gas-phase reaction AsMe2Cl → AsMe2 + Cl by PBE0-D3(BJ) -> ΔH_diss(298 K) of the bond 337.5 kJ mol⁻¹, ΔS(298 K, 1 bar) for the reaction 132 J/(mol K)
gas-phase reaction Ti(NEt2)(OMe)3 → Ti(OMe)3 + NEt2 by ωB97M(2)//PBE0-D3(BJ) (remark: not checked against measurements) -> ΔH_diss(298 K) of the bond 295.3 kJ mol⁻¹
gas-phase reaction YCp3(OMe2) → YCp3 + Me2O by ωB97M-V//PBE0-D3(BJ) (remark: not checked against measurements) -> ΔH_diss(298 K) of the bond 54.3 kJ mol⁻¹, ΔGr at 298 K and 1 bar 9 kJ mol⁻¹, ΔGr at 500 K and 1 bar -22 kJ mol⁻¹, ΔGr at 700 K and 1 bar -53 kJ mol⁻¹
gas-phase reaction Ga(mmp)3 → Ga(mmp)2 + mmp, mmp: 1-methoxy-2-methyl-2-propoxo by ωB97M(2)//PBE0-D3(BJ) (remark: not checked against measurements) -> ΔH_diss(298 K) of the bond 410.7 kJ mol⁻¹
gas-phase reaction SnMe(OMe)3 → SnMe(OMe)2 + OMe by r²SCAN-D4//PBE0-D3(BJ) (remark: not checked against measurements) -> ΔH_diss(298 K) of the bond 290.5 kJ mol⁻¹
gas-phase reaction TiCp2Me2 → TiCp2Me + Me by r²SCAN-D4//PBE0-D3(BJ) -> ΔH_diss(298 K) of the bond 171.1 kJ mol⁻¹
gas-phase reaction V(O)Me3 → V(O)Me2 + Me by CCSD(T)//PBE0-D3(BJ) -> ΔH_diss(298 K) of the bond 247.9 kJ mol⁻¹
gas-phase reaction Hf(SiH3)4 → Hf(SiH3)3 + SiH3 by CCSD(T)//PBE0-D3(BJ) (remark: not checked against measurements) -> ΔH_diss(298 K) of the bond 251.7 kJ mol⁻¹
gas-phase reaction SnH → Sn + H by PBE0-D3(BJ) (remark: spin-orbit coupling is treated only roughly) -> ΔH_diss(298 K) of the bond 229.0 kJ mol⁻¹, ΔS(298 K, 1 bar) for the reaction 70 J/(mol K)
the gas-phase reaction In(NH2)2(NMe2) → In(NH2)2 + NMe2 by CCSD(T)//PBE0-D3(BJ) (remark: not checked against measurements) -> ΔH_diss(298 K) of the bond 244.9 kJ mol⁻¹
gas-phase reaction ReCp(C2Me2)(CO)2 → ReCp(C2Me2)(CO) + CO, C2Me2: 2-butyne by PBE0-D3(BJ) (remark: not checked against measurements) -> ΔH_diss(298 K) of the bond 166.1 kJ mol⁻¹, ΔS(298 K, 1 bar) for the reaction 177 J/(mol K)
gas-phase reaction LaCp2(NCO) → LaCp2 + NCO by CCSD(T)//PBE0-D3(BJ) (remark: not checked against measurements; a large T1 diagnostic) -> ΔH_diss(298 K) of the bond 517.2 kJ mol⁻¹